{"formula": "Y2ZnIn", "sg": "P4/mmm", "xc": "r²SCAN", "Y 4d orbital occupancy per atom": 2.3, "band center ε_4d − EF of occupied Y states [eV]": -1.79, "Zn 3d orbital occupancy per atom": 9.9, "band center ε_3d − EF of occupied Zn states [eV]": -7.22, "In 5s orbital occupancy per atom": 1.2, "band center ε_5s − EF of occupied In states [eV]": -5.77}
{"formula": "VS2", "sg": "R-3m", "xc": "r2SCAN+rVV10", "fraction of incident sunlight absorbed by an opaque specimen [%]": 57, "VLT (10 nm film) [%]": 37, "spectral width of the hyperbolic regime [eV]": 0.00, "average interband ε₂ between 800 and 2500 nm": 22}
{"formula": "V4PdPt5", "sg": "P4/mmm", "xc": "r²SCAN", "relative change in magnetic moment per unit volumetric strain, (dM/M)/(dV/V)": 5.03, "B [GPa]": 218}
{"formula": "Pa2O4F", "sg": "R-3m", "xc": "r²SCAN", "colour parameter L*": 40, "a* (CIELAB colour)": 0.00, "b* value": -6, "CIELAB chroma C*": 6}